Calculated properties

r2SCAN gives Be migration by the vacancy mechanism in HfN in Fm-3m (on N's site, paired with a vacancy of N) (remark: not checked against measurements; activation energies built on it missed their lab check) an E_m (3D) of 4.05 eV and a peak energy of the highest impurity–vacancy exchange step, measured from the most strongly bound impurity–vacancy pair of 4.05 eV. PBEsol on r2SCAN geometries gives Be migration by the interstitial mechanism in TaN in P-6m2 (remark: not checked against measurements) a migration energy in the (001) plane of 4.36 eV, an upper bound on the 3D migration barrier of 5.61 eV and a transition-state solution energy of Be, highest saddle, vs. elemental bulk Be of 7.40 eV. r2SCAN predicts that Cl migration by the interstitial mechanism in zinc-blende ZnS in F-43m (path: the lowest for long-range travel, charge -1) (remark: not checked against measurements) has a migration energy ΔE_m of 0.40 eV, a migration volume (positive if pressure raises the barrier) of -5.6 Å^3, a rate of change of the diffusion barrier with equibiaxial tensile strain in the (001) plane, lowest value over orientations of 19 meV/%, a rate of change of the diffusion barrier with equibiaxial tensile strain in the (001) plane, highest value over orientations of 29 meV/%, a lower limit over orientations of the slope of hopping barrier versus tensile strain, uniaxial loading along [110] of -64 meV/% and a maximum strain derivative of the migration barrier over orientations, uniaxial stress along [110] (tensile strain positive) of 94 meV/%. r2SCAN gives antimony diffusion by exchange with a vacancy in Ti₅Si₃ in No. 193 (initial configuration Sb on Ti site plus V(Ti), ground-state pair has Sb shifted to the Si site) (remark: not checked against measurements; an upper bound; activation energies built on it missed their lab check) an E_m along [001] of 2.39 eV, an upper bound on the 3D migration barrier of 3.20 eV and a peak energy of the highest impurity–vacancy exchange step, measured from the most strongly bound impurity–vacancy pair of 0.64 eV. RPBE on r2SCAN geometries gives zinc diffusion by exchange with a vacancy in TiTaN₂ in No. 141 (ordered alloy, substitutional on the N site, paired with a N vacancy) (remark: not checked against measurements; activation energies built on it missed their lab check) an E_m along [010] of 2.48 eV, an upper bound on the 3D migration barrier of 2.49 eV and a peak energy of the highest impurity–vacancy exchange step, measured from the most strongly bound impurity–vacancy pair of 1.67 eV. RPBE gives diffusion of the interstitial N along the coincidence interface of Al3Sc(111) with N-terminated TiN(111) (commensurate 1:4 interface supercell, rotated 0°, TiN strained -3.4%/-3.4%) (remark: the same calculation in r2SCAN missed its lab check; an idealized interface) an E_m along [101̄] of 0.26 eV, an E_m along [1̄21̄] of 0.26 eV, a lowest-direction migration energy relative to bulk of -0.64 eV and a migration barrier in the easiest direction minus the bulk's, plus the segregation energy of -0.82 eV. PBEsol predicts that palladium hopping between interstitial positions in hexagonal La₂O₃ in No. 164 (path: the lowest for long-range travel within one plane, charge +2) (remark: not checked against measurements) has a migration energy ΔE_m of 1.77 eV. PBEsol predicts that Ag migration by the vacancy mechanism in Pt in Fm-3m (path: the lowest for long-range travel, on Pt's site, paired with a vacancy of Pt) has a migration energy ΔE_m of 1.31 eV. PBEsol predicts that diffusion of the interstitial C along the Σ11 (113)[1-10] symmetric tilt grain boundary in fluorite CoSi2 (remark: not checked against measurements) has an E_m along [11̄0] of 1.15 eV and an E_m along [332̄] of 2.28 eV. r2SCAN predicts that cadmium diffusion by exchange with a vacancy in VN in No. 187 (on the N sublattice, in a pair with one N vacancy) (remark: not checked against measurements; a structure wasn't relaxed in its final electronic state; an upper bound; activation energies built on it missed their lab check) has a migration energy in the (001) plane of 3.69 eV, an upper bound on the 3D migration barrier of 4.00 eV and a peak energy of the highest impurity–vacancy exchange step, measured from the most strongly bound impurity–vacancy pair of 1.64 eV. optB86b-vdW on r2SCAN geometries predicts that tin diffusion by exchange with a vacancy in Ni₃Si in No. 221 (initial configuration Sn on Ni site plus V(Ni), ground-state pair has Sn shifted to the Si site) (remark: not checked against measurements; an upper bound; activation energies built on it missed their lab check) has an E_m (3D) of 1.24 eV and a peak energy of the highest impurity–vacancy exchange step, measured from the most strongly bound impurity–vacancy pair of 0.57 eV. RPBE predicts that diffusion of the interstitial F in bulk L12 Al3Sc (remark: not checked against measurements) has an activation barrier for migration of 0.50 eV. PBEsol on r2SCAN geometries predicts that Pd migration by the interstitial mechanism in Nb in Im-3m (remark: not checked against measurements; activation energies built on it missed their lab check) has an E_m (3D) of 0.22 eV. optB86b-vdW on r2SCAN geometries predicts that molybdenum diffusion by exchange with a vacancy in Ru₂Al₃ in No. 139 (on the Ru sublattice, in a pair with one Ru vacancy) (remark: not checked against measurements; an upper bound; activation energies built on it missed their lab check) has a migration energy in the (001) plane of 3.06 eV, an upper bound on the 3D migration barrier of 7.17 eV and a peak energy of the highest impurity–vacancy exchange step, measured from the most strongly bound impurity–vacancy pair of 2.48 eV. PBEsol on r2SCAN geometries predicts that silicon diffusion by exchange with a vacancy in NbB₂ in No. 191 (on the Nb sublattice, in a pair with one Nb vacancy) (remark: not checked against measurements; a structure wasn't relaxed in its final electronic state; an upper bound; activation energies built on it missed their lab check) has a migration energy in the (001) plane of 4.28 eV, an upper bound on the 3D migration barrier of 7.02 eV and a peak energy of the highest impurity–vacancy exchange step, measured from the most strongly bound impurity–vacancy pair of 0.37 eV. PBEsol on r2SCAN geometries predicts that tin diffusion by exchange with a vacancy in ZrSi₂ in No. 63 (on Si's site, paired with a Si vacancy, axes c < a < b) (remark: not checked against measurements; activation energies built on it missed their lab check) has a migration energy in the (010) plane of 0.92 eV, an upper bound on the 3D migration barrier of 2.35 eV and a peak energy of the highest impurity–vacancy exchange step, measured from the most strongly bound impurity–vacancy pair of 0.51 eV. RPBE on r2SCAN geometries predicts that magnesium hopping between interstitial positions in V₂N in No. 162 (remark: not checked against measurements) has an E_m (3D) of 0.97 eV, a transition-state solution energy of Mg, highest saddle, vs. elemental bulk Mg of 7.55 eV, an energy of the true interstitial relative to the lowest-energy configuration, in which it occupies a host site of 0.35 eV and a migration barrier for purely interstitial diffusion, without occupying a host lattice site of 0.62 eV. RPBE on r2SCAN geometries predicts that antimony hopping between interstitial positions in WSi₂ in No. 139 (remark: not checked against measurements) has a migration energy in the (001) plane of 2.80 eV and an upper bound on the 3D migration barrier of 3.74 eV. r2SCAN gives palladium hopping between interstitial positions in cubic BAs in No. 216 (path: the lowest for long-range travel, charge 0) (remark: not checked against measurements) a migration energy ΔE_m of 1.06 eV, a migration volume (positive if pressure raises the barrier) of -1.0 Å^3, a slope of migration energy vs. tensile biaxial strain in the (001) plane of 14 meV/%, a lower limit over orientations of the slope of hopping barrier versus tensile strain, uniaxial loading along [110] of -18 meV/% and a maximum strain derivative of the migration barrier over orientations, uniaxial stress along [110] (tensile strain positive) of 33 meV/%. DD-PBE0 predicts that diffusion of the O self-interstitial along the Σ13 (510)[001] symmetric tilt grain boundary in rock-salt MgO (charge -2) (remark: the same calculation in r2SCAN missed its lab check; no finite-size charge correction) has an E_m along [001] of 0.51 eV. r2SCAN gives Σ3 (111)[11̄0] symmetric tilt grain-boundary diffusion of the substitutional Co–vacancy pair, vacancy on Ni sites, in CsCl-type NiAl (remark: not checked against measurements; a lower path may exist) an E_m along [11̄0] of 2.83 eV, an E_m along [112̄] of 2.83 eV, a lowest-direction migration energy relative to bulk of -0.36 eV and a migration barrier in the easiest direction minus the bulk's, plus the segregation energy of -0.68 eV. r2SCAN gives diffusion of the pair of substitutional S and a vacancy on Al sites along the coincidence interface of Al3Sc(111) with Ti(0001) (1:4 interface supercell, azimuthal rotation 0°, misfit strain of -1.6% and -1.6% taken up by Ti) (remark: this method missed its lab check; an idealized interface) an E_m along [101̄] of 1.50 eV, an E_m along [1̄21̄] of 1.50 eV, a lowest-direction migration energy relative to bulk of 0.09 eV and a migration barrier in the easiest direction minus the bulk's, plus the segregation energy of -0.86 eV. r2SCAN gives diffusion of the interstitial F along the (110) twin boundary in MnP-type NiSi (remark: not checked against measurements; a path might leave an antisite behind; some host atoms leave their sites in the lowest form) an E_m along [001] of 1.16 eV, an E_m along [11̄0] of 1.16 eV, a lowest-direction migration energy relative to bulk of 0.48 eV and a migration barrier in the easiest direction minus the bulk's, plus the segregation energy of -0.38 eV. RPBE on r2SCAN geometries gives gallium diffusion by exchange with a vacancy in NiSi₂ in No. 225 (on the Si sublattice, in a pair with one Si vacancy) (remark: not checked against measurements; an upper bound; activation energies built on it missed their lab check) an E_m (3D) of 1.19 eV and a peak energy of the highest impurity–vacancy exchange step, measured from the most strongly bound impurity–vacancy pair of 0.60 eV.